Calculated properties

cubic Y2O3 (Ia-3), Al on Y's site next to Al on Y's site, charge 0, on the Y site with 6 O at 2.25 to 2.33 Å and the Y site with 6 O at 2.28 Å, atom: Al with 5 O at 1.85 to 2.05 Å, part of the defect by r²SCAN -> Bader charge of Al (ground state) 2.49 e
AlN(10-10) with 1 ML of NH2 on Al and 1 ML of H on N (1 ML = one per top-layer atom of that element), surface Al atom (bonded to 3 N, and to F of the adsorbate; 1.8 Å below the adsorbate-free surface's top heavy atom) beside reacted WF6 (split into F5H2NW (with NH2 from the slab, on N) and F (on Al)), adsorbed at a surface density of 1.08 × 10¹⁴ per cm² by r2SCAN on r2SCAN+rVV10 geometries (remark: other products may be lower) -> Bader charge of Al (ground state) 2.43 e, Bader charge of Al (with the core hole, counting its charge) 2.80 e
Al(111) (clean surface), surface Al atom (bonded to 6 Al, and to F of the adsorbate; 0.4 Å above the adsorbate-free surface's top heavy atom) beside intact adsorbed WF6, adsorbed at a surface density of 0.91 × 10¹⁴ per cm² by r2SCAN on r2SCAN+rVV10 geometries (remark: partly dissociated, with a bond stretched by over 18%; at best metastable, as a reacted form is lower) -> Bader charge of Al (ground state) 0.78 e, Bader charge of Al (with the core hole, counting its charge) -0.38 e
amorphous Al2O3 between TaN(001) electrodes with 4.8 more O per nm², Al atom (bonded to 5 O at 1.75 to 1.99 Å; bonded to the added O; 3.8 Å into the amorphous Al2O3 from the electrode's outer plane) at interstitial O (2.0 Å into the amorphous Al2O3 from the electrode's outer plane) in a stack by r²SCAN (remark: one small model of the interface; the stack has a lower, rebuilt form; includes a wider rearrangement of the stack; atoms move off their sites) -> Bader charge of Al (ground state) 2.60 e, gain of electrons on the atom with a core hole (in the bands within about 1 eV of the Fermi level) 0.00
clean α-Al2O3(0001) surface, surface Al atom (bonded to 3 O and H; 0.4 Å above the adsorbate-free surface's top heavy atom) beside intact adsorbed SiH3Cl, adsorbed at a surface density of 0.73 × 10¹⁴ per cm² by r2SCAN on r2SCAN+rVV10 geometries (remark: partly dissociated, with a bond stretched by over 18%; at best metastable, as a reacted form is lower; a bond of the surface opens) -> Bader charge of Al (ground state) 2.45 e, Bader charge of Al (with the core hole, counting its charge) 2.83 e
Ru(0001) (clean surface), Al atom (bonded to N, and to 3 Ru of the surface) of intact adsorbed AlH3(NMe3), adsorbed at a surface density of 0.99 × 10¹⁴ per cm² by r2SCAN on r2SCAN+rVV10 geometries -> Bader charge of Al (ground state) 2.17 e, Bader charge of Al (with the core hole, counting its charge) 1.44 e, adsorbate's gain of Bader electrons with the core hole (which overstates the charge transfer) 1.66
bare β-Si3N4(0001), Al atom (bonded to 3 C, and to N of the surface) of intact adsorbed AlEt3, coverage 0.67 per nm² by r2SCAN on r2SCAN+rVV10 geometries (remark: the surface is metastable, as it has a lower form; at best metastable, as a reacted form is lower) -> Bader charge of Al (ground state) 2.31 e, Bader charge of Al (with the core hole, counting its charge) 2.37 e, adsorbate's gain of Bader electrons with the core hole (which overstates the charge transfer) 0.29